First-principles data

Q: What does r2SCAN+rVV10 give for the reaction Ru(tmm)(CO)3 → Ru(tmm)(CO)2* + CO* (Ru(tmm)(CO)3 = tricarbonyl(trimethylenemethane)ruthenium) at a full inhibitor layer of hexanethiol (bound by HexSH → C6H13S* + ½ H2; 5.7 per nm²), less one molecule per cell, on bare Ru(0001) (1.57 nm² cell) (remark: the inhibitors move aside, over an unknown barrier)?
A: The reacting Ru-C distance at the transition state (shorter of two) is 1.90 Å, the reacting Ru-C distance at the transition state (longer of two) is 2.70 Å and the reacting Ru-Ru distance at the transition state is 2.94 Å.